First-principles data

Calculations on the As$_{N}$ defect (site 1 of 3) in Al$_{5}$GaN$_{6}$ (P31m) (1 in 18) with GGA-PBE yield an a-axis length of 5.521 Å, a c-axis length of 5.148 Å, an average of the 4 shortest interatomic distances from the doping site of 2.270 Å and a ΔV/V (per-atom volumes) of 4.771 %.
Calculations on the Sb$_{S}$ defect (site 1 of 7) in NbS$_{7}$SeW$_{3}$ (P3m1) (1 in 21) with r²SCAN+D3(BJ) yield an a-axis length of 3.206 Å, a c-axis length of 25.45 Å, an average of the 3 shortest interatomic distances from the doping site of 2.928 Å and a ΔV/V (per-atom volumes) of 1.591 %.
Calculations on a (001) film of RhCo (about 8 Å thick ({10-11} on the underlying hexagonal axes)) with GGA-PBEsol yield an a-axis length of 2.622 Å, a lattice parameter b of 9.410 Å, a mean nearest-neighbor separation of 2.489 Å and an out-of-plane distance between the outermost atoms of 6.228 Å.
Calculations on a (100)-oriented film of germanium monotelluride (about 12 Å thick) with GGA-PBEsol yield an a-axis length of 4.177 Å, a lattice parameter b of 4.178 Å, a mean nearest-neighbor separation of 2.748 Å and an out-of-plane distance between the outermost atoms of 8.976 Å.
With DFT-LDA, we obtain for GaGe$_{2}$Si (P1) an a-axis length of 5.512 Å, a lattice parameter b of 7.048 Å and a c-axis length of 7.055 Å.
Calculations on ScVAl2Sb2 (F222) with GGA-PBEsol yield an a-axis length of 5.318 Å, a lattice parameter b of 9.055 Å, a c-axis length of 9.293 Å, a ρ$_{calc}$ of 5.839 g cm⁻³, a mean nearest-neighbor separation of 2.766 Å and an average bond length from V to its 14 closest atoms of 3.102 Å.
Calculations on the Sn$_{Al}$ defect in fcc aluminium (1 in 27) with r²SCAN yield an a-axis length of 4.028 Å, an average of the 12 shortest interatomic distances from the doping site of 2.909 Å and a ΔV/V (per-atom volumes) of 2.555 %.
Calculations on ordered Hf$_{0.125}$Zr$_{0.875}$N (C2/m) with GGA-PBE yield an a-axis length of 11.24 Å, a lattice parameter b of 6.496 Å, a c-axis length of 5.614 Å and a lattice parameter β (conventional cell) of 109.5 degrees.
With PBE+D3(BJ), we obtain for the Mn$_{Bi}$ defect (site 3 of 3) in Bi$_{3}$SbSe$_{2}$Te$_{4}$ (Cm) (1 in 9) an a-axis length of 7.357 Å, a lattice parameter b of 4.240 Å, a c-axis length of 19.66 Å, an average of the 6 shortest interatomic distances from the doping site of 2.836 Å and a ΔV/V (per-atom volumes) of -2.487 %.
Calculations on the Zn$_{In}$ defect (site 2 of 4) in ordered InSe$_{0.75}$S$_{0.25}$ (P3m1) (1 in 16) with PBE+D3(BJ) yield an a-axis length of 4.006 Å, a c-axis length of 16.14 Å, an average of the 4 shortest interatomic distances from the doping site of 2.516 Å and a ΔV/V (per-atom volumes) of -1.723 %.
Calculations on ordered In$_{0.5}$Ga$_{0.5}$Sb (P3m1) with DFT-LDA yield an a-axis length of 4.435 Å and a c-axis length of 21.68 Å.
With DFT-LDA, we obtain for Bi$_{2}$CdGe (P$\bar{4}$m2) (remark: doubtful: the k-mesh, or the interpolation on it, may be too coarse) an a-axis length of 4.373 Å and a c-axis length of 5.576 Å.
With GGA-PBE, we obtain for Zn substituting for Hg (next to 1 Se and 3 Te) in Hg2SeTe (P3m1) (1 in 18) an a-axis length of 4.550 Å, a c-axis length of 7.457 Å, an average of the 4 shortest interatomic distances from the doping site of 2.638 Å and a ΔV/V (per-atom volumes) of -1.309 %.
Calculations on gamma-magnesium silver antimonide with GGA-PBEsol yield an a-axis length of 6.471 Å, a ρ$_{calc}$ of 6.224 g cm⁻³, a mean nearest-neighbor separation of 2.802 Å and a minimum interatomic distance of 2.802 Å.
With GGA-PBEsol, we obtain for the Ta$_{W}$ defect in tungsten tetraboride (Immm) (under +1.5% of biaxial strain in the (001) plane, 1 in 6) an a-axis length of 3.002 Å, a lattice parameter b of 5.026 Å, a c-axis length of 5.777 Å, an average of the 12 shortest interatomic distances from the doping site of 2.309 Å and a ΔV/V (per-atom volumes) of 0.402 %.
With DFT-LDA, we obtain for the Zn$_{Pd}$ defect in L11 PdPt (1 in 16) an a-axis length of 2.729 Å, a c-axis length of 13.43 Å, an average of the 12 shortest interatomic distances from the doping site of 2.707 Å and a ΔV/V (per-atom volumes) of -0.297 %.